Calculations on a C atom (bonded to 3 H and O; one of 4 alike) of intact adsorbed Ti(OMe)4 on (0001) surface of β-Si<sub>3</sub>N<sub>4</sub> with NH<sub>2</sub> and NH coverages of 6.0 and 6.0 nm⁻² (surface coverage 0.67 nm⁻²) with PBEsol ΔSCF on r2SCAN+rVV10 geometries (remark: its lab check passed, but had no case like this) yield a core-level C 1s binding energy (from the vacuum level of the adsorbate-free surface, calibrated to one measured line) of 290.58 eV.
Calculations on a C atom (in a molecule with no bond to the surface; bonded to O and Ru; one of 3 alike) of intact adsorbed tricarbonyl(2,3-dimethylbutadiene)ruthenium on hydroxylated α-Al2O3(0001), with 15.3 bridging OH per nm² (coverage 0.73 per nm²) with HSE06 ΔSCF on r2SCAN+rVV10 geometries (remark: its lab check passed, but had no case like this) yield a core-level C 1s binding energy (from the vacuum level of the adsorbate-free surface, calibrated to one measured line) of 292.23 eV.
Calculations on a C atom (in CH3Cl2Si; bonded to 3 H and Si) of reacted SiMeCl3 (split into CH3Cl2Si (on O and Zr) and Cl (on Zr)) on bare (-111) surface of monoclinic ZrO<sub>2</sub> (surface coverage 0.75 nm⁻²) with PBEsol ΔSCF on r2SCAN+rVV10 geometries (remark: its lab check passed, but had no case like this; other products may be lower) yield a core-level C 1s binding energy (from the vacuum level of the adsorbate-free surface, calibrated to one measured line) of 289.99 eV.
Calculations on a C atom (in C2H7O3Ti; bonded to 3 H and O; one of 2 alike) of the adsorbed product of the step O-Ti(OMe)3* + H2O → O-Ti(OH)(OMe)2* + MeOH (earlier: Ti(OMe)4 monomer binds at O-H and loses OMe as MeOH) on hydroxylated anatase TiO<sub>2</sub>(001) surface (4.7 terminal OH/nm²) (surface coverage 0.78 nm⁻²) with r2SCAN ΔSCF on r2SCAN+rVV10 geometries (remark: its lab check passed, but had no case like this; the real surface's full reconstruction is left out; the product may have lower forms) yield a core-level C 1s binding energy (from the vacuum level of the adsorbate-free surface, calibrated to one measured line) of 291.60 eV.
Calculations on a C atom (in a molecule with no bond to the surface; bonded to 3 H and C) of intact adsorbed EtCOOH on Si(100)-(2×1) slab with one OH at the same end of every dimer in a row and one H at the opposite end (surface coverage 0.85 nm⁻²) with r2SCAN ΔSCF on r2SCAN+rVV10 geometries (remark: the surface is metastable, as it has a lower form; at best metastable, as a reacted form is lower) yield a core-level C 1s binding energy (from the vacuum level of the adsorbate-free surface, calibrated to one measured line) of 289.92 eV.
With PBEsol ΔSCF on r2SCAN+rVV10 geometries, we obtain for a C atom (bonded to H and 2 C; one of 9 alike) of intact adsorbed Mo(C6H6)2 on (0001) face of ruthenium with 25% of its hcp hollows filled by oxygen in a 2×2 superstructure (surface coverage 0.99 nm⁻²) (remark: its lab check passed, but had no case like this; partly dissociated, with a bond stretched by over 18%; at best metastable, as a reacted form is lower; a bond of the surface opens) a core-level C 1s binding energy (from the Fermi level, calibrated to one measured line) of 284.19 eV.
With PBEsol ΔSCF on r2SCAN+rVV10 geometries, we obtain for a C atom (in C2H7NSSb; bonded to 3 H and N; one of 2 alike) of the adsorbed product of the step O-Sb(NMe2)2* + H2S → O-Sb(NMe2)(SH)* + HNMe2 (earlier: Sb(NMe2)3 binds at O-H and loses NMe2 as HNMe2) on hydroxylated α-cristobalite SiO<sub>2</sub>(101) (single silanols, 4.9 OH/nm²) (surface coverage 0.61 nm⁻²) (remark: its lab check passed, but had no case like this; the product may have lower forms; less sure, as electrons probably drifted into a level that the hole pulls down) a core-level C 1s binding energy (from the vacuum level of the adsorbate-free surface, calibrated to one measured line) of 291.46 eV.
Calculations on a C atom (bonded to H, N and 2 C; one of 2 alike) of intact adsorbed SiH3(NiPr2) on clean C54-TiSi<sub>2</sub>(001) slab (surface coverage 0.64 nm⁻²) with RPBE ΔSCF on r2SCAN+rVV10 geometries (remark: its lab check passed, but had no case like this; the thin slab distorts; the surface is metastable, as it has a lower form; a bond of the surface opens; the hole is probably overscreened in this small cell; a charge-transfer final state, so the main line may lie higher) yield a core-level C 1s binding energy (from the Fermi level, calibrated to one measured line) of 286.14 eV.
Calculations on a C atom (in C5H16NSi2; bonded to 3 H and Si; one of 5 alike) of reacted SiMe3(NHSiMe3) (split into C5H16NSi2 (on Pt) and CH3 (on Pt)) on bare Pt(111) slab (surface coverage 0.94 nm⁻²) with r2SCAN ΔSCF on r2SCAN+rVV10 geometries (remark: its lab check passed, but had no case like this; other products may be lower) yield a core-level C 1s binding energy (from the Fermi level, calibrated to one measured line) of 283.56 eV.
Calculations on a C atom (in CO2; bonded to 2 O, and to N of the surface) of reacted CO2 (turned into CHNO2 (with NH from the slab, on Ti)) on NH-terminated TiN(111) (1 ML of NH on the sites of the next N layer) (surface coverage 1.08 nm⁻²) with RPBE ΔSCF on r2SCAN+rVV10 geometries (remark: its lab check passed, but had no case like this; an idealized termination; other products may be lower) yield a core-level C 1s binding energy (from the Fermi level, calibrated to one measured line) of 287.68 eV.
With HSE06 ΔSCF on r2SCAN+rVV10 geometries, we obtain for a C atom (bonded to 3 H and S) of intact adsorbed MeSH on bare (-111) surface of monoclinic HfO<sub>2</sub> (surface coverage 0.76 nm⁻²) (remark: its lab check passed, but had no case like this; at best metastable, as a reacted form is lower) a core-level C 1s binding energy (from the vacuum level of the adsorbate-free surface, calibrated to one measured line) of 291.00 eV.
With r2SCAN ΔSCF on r2SCAN+rVV10 geometries, we obtain for a C atom (in C2H6Al; bonded to 3 H and Al; one of 2 alike) of the adsorbed product of the step Ge-H* + AlMe3 → Ge-AlMe2* + CH4 on Ge(100)-(2×1), with one H on each dimer atom (coverage 0.78 per nm²) (remark: its lab check passed, but had no case like this; the product may have lower forms) a core-level C 1s binding energy (from the vacuum level of the adsorbate-free surface, calibrated to one measured line) of 288.53 eV.